DFT results

[hybrid DFT (HSE06)] BN in #216, N vacancy defect neighboring Be on the B site, charge -1, spin 1/2, about Cs symmetry, nucleus: B with 3 N at 1.54 to 1.57 Å, with the most spin (remark: in a test radical the isotropic part was over 25% off the all-electron value): principal ¹¹B hyperfine coupling constant of smallest magnitude = 255 MHz, boron-11 HFC principal value (second largest in magnitude) = 257 MHz, largest-magnitude principal value of A(¹¹B) = 366 MHz, core spin-polarisation contribution to the ¹¹B Fermi contact term = -47.0 MHz
[hybrid DFT (HSE06)] wurtzite GaN in #186, Zn on the Ga site neighboring B on the Ga site, charge 0, spin 1/2, about C1 symmetry, nucleus: B with 3 N at 1.49 to 1.55 Å, part of the defect, 2.78 Å from the atom with the most spin (remark: in a test radical the isotropic part was over 25% off the all-electron value): principal ¹¹B hyperfine coupling constant of smallest magnitude = 0.41 MHz, boron-11 HFC principal value (second largest in magnitude) = -1.47 MHz, largest-magnitude principal value of A(¹¹B) = -1.55 MHz, core spin-polarisation contribution to the ¹¹B Fermi contact term = 0.86 MHz